DFT results

Crystal	Theory	Remark	Result
the gas-phase reaction [Mg(OSiMe3)2]2 → 2 Mg(OSiMe3)2	PBE0-D3(BJ)	not checked against measurements	dissociation enthalpy at 298 K 284.6 kJ/mol; reaction entropy change at 298 K, 1 bar 212 J/(mol K)
gas-phase reaction [BH2(OMe)]2 → 2 BH2(OMe)	PBE0-D3(BJ)	not checked against measurements	dissociation enthalpy at 298 K 50.7 kJ/mol; reaction entropy change at 298 K, 1 bar 188 J/(mol K)
gas-phase reaction [InH3]2 → 2 InH3	PBE0-D3(BJ)	not checked against measurements	dissociation enthalpy at 298 K 99.5 kJ/mol; reaction entropy change at 298 K, 1 bar 137 J/(mol K)
the gas-phase reaction [AlCl2(OtBu)]2 → 2 AlCl2(OtBu)	CCSD(T)//PBE0-D3(BJ)	not checked against measurements	dissociation enthalpy at 298 K 311.4 kJ/mol
gas-phase reaction [TaMe5]2 → 2 TaMe5	CCSD(T)//PBE0-D3(BJ)	not checked against measurements; the dimer is a loose pair	dissociation enthalpy at 298 K 14.2 kJ/mol
the gas-phase reaction [WI5]2 → 2 WI5	ωB97M(2)//PBE0-D3(BJ)	not checked against measurements; a ground state's spin is unsure	dissociation enthalpy at 298 K 73.9 kJ/mol
gas-phase reaction Nb2I10 → 2 NbI5	ωB97M-V//PBE0-D3(BJ)	not checked against measurements	enthalpy of dissociation at 298 K 63.8 kJ/mol
the gas-phase reaction [Ir(CO)4]2 → 2 Ir(CO)4	ωB97M(2)//PBE0-D3(BJ)	not checked against measurements; the dimer is a loose pair	dissociation enthalpy at 298 K 221.5 kJ/mol